DFT results

Zn on Al's site next to interstitial H in α-Al2O3 [R-3c] (charge +2, spin 1, about C1 symmetry, nucleus: Al with 6 O at 1.83 to 2.02 Å, 2.0 Å from the atom with the most spin) was studied in PBEsol on HSE06 geometries, where its quadrupole coupling eQVzz/h of ²⁷Al equals 5.30 MHz and its net spin on the atom (in its Voronoi cell) equals -0.008 electrons.

Within PBEsol on HSE06 geometries, the yttrium–nitrogen complex (Y_Al–N_i) in w-AlN (charge 0, spin 1/2, about Cs symmetry, nucleus: Al with 4 N at 1.90 to 1.92 Å, 2.96 Å from the atom with the most spin) is found to have a quadrupole coupling eQVzz/h of ²⁷Al of 2.08 MHz and a net spin on the atom (in its Voronoi cell) of -0.001 electrons.